Simulation summary

Ge(001)-(2×1) with all other surface sites capped by H, reaction SiCl2(g) → SiCl2* (addition to dangling bonds; the Si atom bridges the two sites) at the two atoms of one dimer (bare Ge and bare Ge), 2.56 nm² supercell
functional: r²SCAN+rVV10
remark: this method missed its lab check on barriers; no saddle was found; the barrier from the intact adsorbed state is unknown
activation barrier (from the start of the path): 0.00 eV

monoclinic HfO2 (#14), rhenium at the hafnium position (Re_Hf), N↑ − N↓ equivalent to 0 μB at q = -3 and 1 μB at q = -4, higher-lying local minimum at q = -3
functional: hybrid DFT (HSE06)
remark: one charge is never the lowest (negative U); a lower electronic state was found; such values missed their lab check
relaxation energy (charge -3, from the geometry of charge -4): 0.99 eV
Huang Rhys factor (charge -3, from the geometry of charge -4): 26
effective phonon energy (charge -3, along the -3/-4 configuration coordinate): 31 meV
relaxation energy (charge -4, from the geometry of charge -3): 1.02 eV
Huang Rhys factor (charge -4, from the geometry of charge -3): 27
effective phonon energy (charge -4, along the -3/-4 configuration coordinate): 31 meV

InGaZnO4 with an amorphous structure, In atom (bonded to 6 O; 3.67 Å from the defect) at interstitial H (charge -1; as H on metal; nearest metals In at 1.9 Å, Zn at 2.1 Å, Ga at 2.1 Å, Zn at 2.3 Å and In at 3.1 Å)
functional: LAK on r²SCAN geometries
remark: such values missed their lab check, which had only other elements; a learned potential made the glass; usually not the lowest form at this charge
quadrupole coupling C_Q of ¹¹⁵In: -237 MHz

the reaction Si2* → 2 Si* on Co/Si-terminated CoSi(100)
functional: harmonic transition-state theory on rev-vdW-DF2
remark: this method missed its lab check on barriers; the saddle has no imaginary mode on a rigid slab
log10 of the forward rate constant in s⁻¹ (200 °C): 9.6
log10 of the forward rate constant in s⁻¹ (300 °C): 10.2
log10 of the forward rate constant in s⁻¹ (400 °C): 10.5
log10 of the backward rate constant in s⁻¹ (300 °C, per site at unit coverages): 12.8